- LaNiPt₄ (space group No. 191): r²SCAN enthalpy of formation -0.8 eV per atom
- Ba₂Au₆GaBi (space group No. 12): r²SCAN V/N 26 Å3/atom
- Cu₃Te₂S (space group No. 63): r²SCAN 450 nm reflectance 24 %, 550 nm reflectance 30 %, 633 nm reflectance 36 %, 650 nm reflectance 36 %
- ScMg3In (space group R3m): r²SCAN L* 83, CIELAB a* (+ red, − green) 3, CIE 1976 b* coordinate 7, chroma (C*ab) 7
- LaYS₂ (space group No. 160): r²SCAN g(EF) 0.23 per eV per atom
- Bi₂MnPd₃O₈ (space group No. 2): r2SCAN+U Drude plasma frequency 1.98 eV, root-mean-square Fermi velocity 2.67 ×10⁵ m/s, ρλ 39.8 ×10⁻¹⁶ Ω m², ħω_p,min 0.51 eV, ωp,max 3.14 eV, electrical resistivity times electron mean free path (ρ·λ) for transport along the best axis 18.8 ×10⁻¹⁶ Ω m²
- La2PtAs2 (space group P63/mmc): r2SCAN+rVV10 first-neighbor distance r(Pt–As) 2.52 Å, first-neighbor distance r(La–As) 3.09 Å
- ordered Ba₀.₂₅Sr₀.₇₅In (space group No. 123): r²SCAN V/N 35 Å3/atom
- gadolinium oxyfluoride (GdOF) (space group No. 166): r²SCAN electron effective mass in the ab plane 5.7 m₀
- Y₄PtAu₃ (space group No. 25): r²SCAN V/N 23 Å3/atom
- ScTa₂S₆ (space group No. 12): r2SCAN+rVV10 average atomic basin volume of scandium from Bader analysis 9.7 Å3, average atomic basin volume of tantalum from Bader analysis 12.1 Å3, average atomic basin volume of sulfur from Bader analysis 25.4 Å3
- Ba2Sr4N3I3 (space group P-3m1): r2SCAN+rVV10 energy offset between the first and second valence bands 0.00 eV